First-principles data

## GeSnCl4 (C2/m)
rev-vdW-DF2 results
calculated Eg: 2.32 eV

## Sr2ZrSnO6 (Fm-3m)
DFT (LDA) results
calculated Eg: 4.11 eV